| Crystal | Case | Functional | Remark | Result |
|---|---|---|---|---|
| a-Si₃N₄ with an areal density of 4.3 per nm² for NH₂ and 4.3 per nm² for NH | reaction [C6H5S]* + MoO2Cl2 → Cl* + [C6H5S]MoO2Cl at a full inhibitor layer of benzenethiol (bound by PhSH + NH2* → C6H5S* + NH3; 3.4 per nm²), less one molecule per cell,, lateral cell area 1.16 nm², under 10 Pa of gas | transition-state theory on HSE06-D3(BJ)//r2SCAN+rVV10 | not checked against measurements; its edge-sharing tetrahedra may be unusually reactive; one patch of a glass that a learned potential made; the slab has a lower form; with estimated vibrations | log k (base 10, k in s⁻¹) for the surface reaction from the adsorbed state at 400 °C -4.1 |
| methylated amorphous SiO2 (a model of SiOCH), with 2.8 Si-CH3 and 1.4 OH per nm² | reaction O-H* + Ru(EtCp)2 → O-Ru(EtCp)* + EtCpH (Ru(EtCp)2 = bis(ethylcyclopentadienyl)ruthenium) at a full inhibitor layer of butylphosphonic acid (bound by BuPO3H2 + OH* → PC4H10O3* + H2O; 0.7 per nm²), 1.45 nm² cell, gas at 10 Pa | transition-state theory on ωB97M-V//r2SCAN+rVV10 | not checked against measurements; one patch of a glass that a learned potential made; the slab may have a lower form; with estimated vibrations | log k (base 10, k in s⁻¹) for the surface reaction from the adsorbed state at 250 °C -14.2 |
| bare W(110) | reaction Hf(NMe2)4 → Hf(NMe2)3* + NMe2* (Hf(NMe2)4 = tetrakis(dimethylamido)hafnium) at a full inhibitor layer of butylamine (bound by BuNH2 → C4H10N* + ½ H2; 6.1 per nm²), 1.48 nm² cell, gas at 10 Pa | transition-state theory on rev-vdW-DF2//r2SCAN+rVV10 | not checked against measurements; a surface atom is drawn up, over an unknown barrier; from a constrained structure, not a true saddle; with estimated vibrations | log k (base 10, k in s⁻¹) for the surface reaction from the adsorbed state at 250 °C -85.3 |
| amorphous Al2O3 with 7.2 OH per nm², carrying the product of Mo(cht)(CO)3 → Mo(cht)(CO)2* + CO | reaction Mo(cht)(CO)2* + H2 → MoH(CO)2(cht·H)*, lateral cell area 1.11 nm², under 10 Pa of gas | transition-state theory on ωB97M-V//r2SCAN+rVV10 | not checked against measurements; a higher saddle may lie on the way; one patch of a glass that a learned potential made; the slab has a lower form; with estimated vibrations | log k (base 10, k in s⁻¹) for the surface reaction from the adsorbed state at 250 °C -2.0 |
| bare (0001) face of ruthenium | reaction [C4H9S]* + Hf(NO3)4 → NO3* + [C4H9S]Hf(NO3)3 at a full inhibitor layer of butanethiol (bound by BuSH → C4H9S* + ½ H2; 5.7 per nm²), less one molecule per cell,, lateral cell area 1.57 nm², under 10 Pa of gas | transition-state theory on optB88-vdW//r2SCAN+rVV10 | not checked against measurements; from a constrained structure, not a true saddle; the adsorbed precursor is ionized, so this holds only at about one per cell; the top may be a constrained point on the way into the layer; with estimated vibrations | log k (base 10, k in s⁻¹) for the surface reaction from the adsorbed state at 250 °C 2.2 |
| a-HfO₂ with an OH site density of 6.7 sites/nm² | reaction [I]* + Hf(NMe2)4 → NMe2* + [I]Hf(NMe2)3 (Hf(NMe2)4 = tetrakis(dimethylamido)hafnium) at a full inhibitor layer of iodoethane (bound by EtI → C2H5* + I*; 1.7 per nm²), lateral cell area 1.19 nm², under 10 Pa of gas | transition-state theory on rev-vdW-DF2//r2SCAN+rVV10 | not checked against measurements; crowded by its periodic images; from a constrained structure, not a true saddle; one patch of a glass that a learned potential made; the constraint may raise the top; with estimated vibrations | log k (base 10, k in s⁻¹) for the surface reaction from the adsorbed state at 250 °C 8.7 |